DFT results

Within r²SCAN+SOC, TaZr2Mo5 (I4/mmm) is found to have a density of states within about 0.2 eV of the Fermi energy of 0.860 states/eV per atom.
Within PBEsol+SOC, Fe2Ni3Au (P4/mmm) (keeping the Fe2Ni3Cu lattice) is found to have a density of states within about 0.2 eV of the Fermi energy of 0.707 states/eV per atom, a largest local magnetic moment (spin contribution) of 2.445 μ_B and a magnitude of the largest atomic orbital magnetic moment of 0.048 μ_B.
NbAuIn2 (P4/mmm) was studied in r²SCAN, where its density of states within about 0.2 eV of the Fermi energy equals 0.299 states/eV per atom, its average Fermi velocity equals 5.377 10⁵ m/s, its Drude plasma energy ħω_p averaged over directions equals 4.178 eV, its basal-plane Drude plasma energy ħω_p equals 4.170 eV, its Drude ħω_p (c-axis component) equals 4.194 eV and its orientation-averaged ρλ product equals 22.39 10⁻¹⁶ Ω m².
Within optPBE-vdW, LaAgPb (P63mc) is found to have a density of states within about 0.2 eV of the Fermi energy of 0.200 states/eV per atom.